DFT results

The 197Au Mössbauer spectrum of Au₂RuCl₆ [#15] was studied in r²SCAN+rVV10, where its electric quadrupole splitting at the gold nucleus equals -3.12 mm/s, its zz component of the Au electric-field-gradient tensor in its principal axis system equals -29.1 ×10²¹ V/m² and its asymmetry parameter of the electric field gradient at Au equals 0.25.
The 197Au Mössbauer spectrum of LaCuAu₂ [#15] was studied in r²SCAN, where its electric quadrupole splitting at the gold nucleus equals -2.13 mm/s, its zz component of the Au electric-field-gradient tensor in its principal axis system equals -19.8 ×10²¹ V/m² and its asymmetry parameter of the electric field gradient at Au equals 0.31.
The 193Ir Mössbauer spectrum of Na₂CuIrF₇ [#74] was studied in r²SCAN, where its electric quadrupole splitting at the iridium nucleus equals -1.12 mm/s, its zz component of the Ir electric-field-gradient tensor in its principal axis system equals -6.97 ×10²¹ V/m² and its asymmetry parameter of the electric field gradient at Ir equals 0.52.
Within r²SCAN+rVV10, the 197Au Mössbauer spectrum of BaAuTe₂ [#122] is found to have an electric quadrupole splitting at the gold nucleus of 1.49 mm/s, a zz component of the Au electric-field-gradient tensor in its principal axis system of 14.1 ×10²¹ V/m² and an asymmetry parameter of the electric field gradient at Au of 0.00.